Relaxed structures from a DFT study of the reaction SiH2I2* → SiHI2* + H* on Si-terminated TaSi2(10-12) precovered with 6.5 I per nm²

They can include metastable forms and reference structures, such as a clean host or a free molecule. Learned potentials proposed many of the starting structures, and made any amorphous part.

A slab (I10Si60Ta27), relaxed in rev-vdW-DF2 with the first 45 atoms held:
97
Lattice="14.3049 0 0 -4.6427 10.6756 0 0 0 27.5" pbc="T T F"
Si 10.787 1.638 6
Si 6.519 2.264 6.038
Si -0.298 5.197 6
Si 9.74 5.822 6.038
Si 2.923 8.755 6
Si -1.344 9.381 6.038
Si 13.721 0.529 6.488
Si 2.636 4.087 6.488
Si 5.857 7.646 6.488
Ta 8.317 0.564 6.88
Si 4.068 1.101 6.86
Ta 11.538 4.123 6.88
Si 7.289 4.66 6.86
Ta 0.454 7.681 6.88
Si 10.509 8.218 6.86
Ta 0.257 3.004 7.31
Ta 3.478 6.563 7.31
Ta 6.698 10.121 7.31
Ta 1.67 0.107 7.74
Ta 4.891 3.665 7.74
Ta 8.112 7.224 7.74
Si 9.069 3.049 7.759
Si -2.015 6.607 7.759
Si 1.205 10.166 7.759
Si 12.182 1.921 8.132
Si 1.098 5.48 8.132
Si 4.319 9.038 8.132
Si 6.761 2.045 8.581
Si 2.493 2.671 8.62
Si 9.981 5.604 8.581
Si 5.714 6.229 8.62
Si -1.103 9.162 8.581
Si 8.935 9.788 8.62
Si 9.695 0.936 9.069
Si -1.389 4.494 9.069
Si 1.831 8.053 9.069
Si 0.042 1.508 9.442
Si 3.263 5.067 9.442
Si 6.483 8.625 9.442
Ta 4.291 0.971 9.461
Ta 7.512 4.53 9.461
Ta 10.733 8.088 9.461
Ta 10.536 3.411 9.891
Ta -0.548 6.97 9.891
Ta 2.672 10.528 9.891
Ta 11.952 0.512 10.299
Si 5.052 3.442 10.32
Ta 0.87 4.09 10.276
Si 8.251 7.019 10.335
Ta 4.1 7.649 10.3
Si -2.816 10.561 10.317
Si 8.182 2.313 10.685
Si 11.404 5.888 10.688
Si 0.311 9.443 10.698
Si 12.786 3.094 11.13
Si 1.688 6.651 11.14
Si 2.648 2.421 11.228
Si 9.109 9.542 11.227
Si 5.85 5.996 11.279
Si 4.897 10.188 11.258
Si 8.944 4.883 11.699
Si -2.186 8.471 11.744
Si 5.666 1.334 11.76
Ta 0.23 1.414 11.985
Ta 3.43 4.931 11.954
Ta 6.718 8.523 12
Si 10.422 1.932 12.085
Si -0.687 5.43 12.148
Si 2.53 9.085 12.167
Ta 3.302 0.236 12.422
Ta 6.562 3.767 12.4
Ta 9.762 7.348 12.429
Ta 11.194 4.408 12.811
Ta 0.069 7.946 12.814
Si 12.223 0.413 12.924
Ta 7.948 0.885 12.859
Si 1.094 3.903 12.89
Si 3.907 7.279 12.887
Si 4.181 2.794 13.112
Si 7.471 6.255 13.071
Si -3.701 9.92 13.132
Si 8.887 3.172 13.515
Si -2.234 6.713 13.495
Si 0.95 10.239 13.53
Si -1.119 2.95 13.741
Si 1.797 6.184 13.76
Si 10.132 0.174 14.069
I 5.441 8.203 14.751
I 3.162 1.531 15.112
I 6.436 4.841 15.137
I 9.523 8.646 15.135
I 10.166 4.204 15.523
I -1.004 7.64 15.547
I 6.899 0.43 15.564
I -0.456 2.732 16.191
I 2.475 5.803 16.196
I 10.677 0.493 16.576
